DFT results

compound	symmetry	case	method	remark	result
Ga₈La₂MgCa	P4̄m2	m/n superlattice, m = 1, n = 1	DFT (r2SCAN)	-	density of states within about 0.4 eV of the Fermi energy 0.521 states/eV per atom
NbSeS	P3m1	m/n superlattice, m = 1, n = 1	OFR2	-	density of states within about 0.4 eV of the Fermi energy 0.552 states/eV per atom
Ni₂TiSi₂	I4/mmm	-	r²SCAN-L	-	density of states within about 0.4 eV of the Fermi energy 0.691 states/eV per atom
Ca4Zn2Al	R-3m	-	hybrid DFT (HSE06)	-	density of states within about 0.4 eV of the Fermi energy 0.564 states/eV per atom
V₂TaZrGeSi	P4mm	m/n superlattice, m = 1, n = 1	mBEEF	-	density of states within about 0.4 eV of the Fermi energy 0.445 states/eV per atom
SnTeSe	P3m1	m/n superlattice, m = 1, n = 1	rev-vdW-DF2	-	density of states within about 0.4 eV of the Fermi energy 0.549 states/eV per atom
Ba2Ca2Mg3Cd	Fmmm	1 + 1 superlattice	DFT (r2SCAN)	-	density of states within about 0.4 eV of the Fermi energy 0.816 states/eV per atom
PbSn₂GaIr₄	P6̄m2	m/n superlattice, m = 2, n = 2	SCAN+rVV10	-	density of states within about 0.4 eV of the Fermi energy 0.485 states/eV per atom
CaSrGe₂N₂	P2₁/m	m/n superlattice, m = 2, n = 2	vdW-DF3-opt1	-	density of states within about 0.4 eV of the Fermi energy 0.189 states/eV per atom
C15 Al₂Sc	Fd3̄m	-	WC	-	density of states within about 0.4 eV of the Fermi energy 0.569 states/eV per atom
Au4In4SnBi	P3m1	2 + 2 superlattice	DFT (PBEsol)	doubtful: differences from other cells or methods may come from unequal k-meshes, smearings or other settings	density of states within about 0.4 eV of the Fermi energy 0.430 states/eV per atom
Sr2LiAgIn4Sn2	Aem2	2 + 2 superlattice	DFT (PBEsol)	-	density of states within about 0.4 eV of the Fermi energy 0.250 states/eV per atom
Ti₂ZrHfGe₂	P4mm	m/n superlattice, m = 1, n = 1	DFT (PBEsol)	-	density of states within about 0.4 eV of the Fermi energy 0.791 states/eV per atom
SrLaCo	Cmcm	-	DFT (r2SCAN)	-	density of states within about 0.4 eV of the Fermi energy 1.246 states/eV per atom
Ti₂CdC	R3̄m	-	LAK	-	density of states within about 0.4 eV of the Fermi energy 0.462 states/eV per atom
W₃Mo₃Nb₂Ta₄	R3̄m	m/n superlattice, m = 1, n = 1	DFT-LDA	-	density of states within about 0.4 eV of the Fermi energy 0.760 states/eV per atom
ScCu2Al3	P6/mmm	-	DFT (r2SCAN)	-	density of states within about 0.4 eV of the Fermi energy 0.276 states/eV per atom
GaAlCr₄	P4/mmm	m/n superlattice, m = 1, n = 1	DFT (r2SCAN)	doubtful	density of states within about 0.4 eV of the Fermi energy 0.324 states/eV per atom; G_H 107.5 GPa; largest local magnetic moment (spin contribution) 2.618 μ_B; Poisson's ratio (Hill) 0.116; polycrystalline longitudinal sound velocity 6.277 km/s; transverse sound velocity v_t of the polycrystalline aggregate 4.138 km/s
MnCrAs₂	Pmn2₁	-	DFT (r2SCAN)	-	density of states within about 0.4 eV of the Fermi energy 0.565 states/eV per atom; spin polarization P close to the Fermi level -22.23 %; largest local magnetic moment (spin contribution) 2.545 μ_B
Y6Ga2CN	P4/mmm	1 + 1 superlattice	LDA (VWN)	-	density of states within about 0.4 eV of the Fermi energy 0.334 states/eV per atom
InNb	R3̄m	-	r²SCAN-L	-	density of states within about 0.4 eV of the Fermi energy 0.727 states/eV per atom
SnCu₃	I4/mmm	-	vdW-DF-C09	-	density of states within about 0.4 eV of the Fermi energy 0.256 states/eV per atom
Ag₂Ca₂SrBa	Amm2	m/n superlattice, m = 1, n = 1	DFT (PBEsol)	-	density of states within about 0.4 eV of the Fermi energy 0.908 states/eV per atom
PtRuMo₂Si₂	P2₁/c	m/n superlattice, m = 2, n = 2	r²SCAN+SOC	-	density of states within about 0.4 eV of the Fermi energy 0.706 states/eV per atom